DFT results

a-InGaO (In:Ga = 2:1), O atom (neighbours Ga at 1.88 Å (which has 5 O), In at 2.05 Å (6 O), In at 2.18 Å (6 O); 2.75 Å from the defect) at interstitial H (charge -1; as H on metal; nearest metals Ga at 1.5 Å, Ga at 2.6 Å, Ga at 2.9 Å, In at 2.9 Å and In at 3.3 Å) / r2SCAN (remark: such values missed their lab check; a learned potential made the glass; usually not the lowest form at this charge; includes a lasting rearrangement of the glass) / electric quadrupole coupling constant C_Q of the O-17 nucleus: 3.88 MHz / quadrupolar asymmetry parameter ηQ: 0.57
InGaZnO4 (amorphous, low density, 4.75 g/cm³), O atom (bonded to 1 In, 1 Ga and 1 Zn; 3.48 Å from the defect) at an O vacancy (charge 0; the missing O was bonded to 1 Ga and 2 Zn; nearest metals Ga at 1.5 Å, Zn at 1.7 Å, Zn at 2.8 Å, In at 3.1 Å and Ga at 3.6 Å) / HSE06 on r2SCAN geometries (remark: such values missed their lab check; a learned potential made the glass) / electric quadrupole coupling constant C_Q of the O-17 nucleus: 4.76 MHz
amorphous Ga2O3, O atom (bonded to 3 Ga at 1.82 to 2.00 Å), defect-free, quenched sample 2 / HSE06 on r2SCAN geometries (remark: such values missed their lab check; a learned potential made the glass) / electric quadrupole coupling constant C_Q of the O-17 nucleus: 6.14 MHz
amorphous In-Ga oxide (In:Ga = 3:1), O atom (bonded to 2 In and 1 Ga at 1.84 to 2.15 Å) (the higher in coupling of 2 such), defect-free, quenched sample 3 / HSE06 on r2SCAN geometries (remark: such values missed their lab check; a learned potential made the glass) / electric quadrupole coupling constant C_Q of the O-17 nucleus: 5.18 MHz
amorphous In-Ga-Zn oxide (In:Ga:Zn = 5:1:3), O atom (bonded to 2 In and 2 Zn; 3.66 Å from the defect) at interstitial H (charge +1; as a hydroxyl; nearest metals Zn at 2.4 Å, In at 2.7 Å, Ga at 2.8 Å, In at 2.8 Å and Zn at 3.0 Å) / HSE06 on r2SCAN geometries (remark: such values missed their lab check; a learned potential made the glass) / electric quadrupole coupling constant C_Q of the O-17 nucleus: 3.96 MHz
a-GaZnO (Ga:Zn = 1:2), O atom (bonded to 1 Ga and 2 Zn at 1.82 to 1.92 Å), defect-free, quenched sample 2 / LAK on r2SCAN geometries (remark: such values missed their lab check; a learned potential made the glass; the sign means little, as η is near 1) / electric quadrupole coupling constant C_Q of the O-17 nucleus: 5.25 MHz
amorphous InGaZnO_x (In/Ga/Zn molar ratio 2/2/1), O atom (bonded to 2 Ga and 1 Zn; 3.50 Å from the defect) at interstitial H (charge -1; as a hydroxyl; nearest metals Zn at 2.5 Å, In at 2.7 Å, In at 2.8 Å, Ga at 2.9 Å and Zn at 2.9 Å) / LAK on r2SCAN geometries (remark: such values missed their lab check; a learned potential made the glass; it may ionize in a larger cell; metals trap two of the electrons, and in HSE06 such forms are almost never as stable as charge +1; includes a lasting rearrangement of the glass) / electric quadrupole coupling constant C_Q of the O-17 nucleus: 3.77 MHz
amorphous InGaZnO_x (In/Ga/Zn molar ratio 2/1/1), O atom (bonded to 2 In and 1 Zn; to 3 In and 1 Zn without the defect; 3.43 Å from the defect) at interstitial H (charge -1; as a hydroxyl; nearest metals Ga at 2.4 Å, In at 2.5 Å, In at 2.6 Å, Zn at 2.7 Å and In at 3.0 Å) / LAK on r2SCAN geometries (remark: such values missed their lab check; a learned potential made the glass; it may ionize in a larger cell; metals trap two of the electrons, and in HSE06 such forms are almost never as stable as charge +1) / electric quadrupole coupling constant C_Q of the O-17 nucleus: -2.92 MHz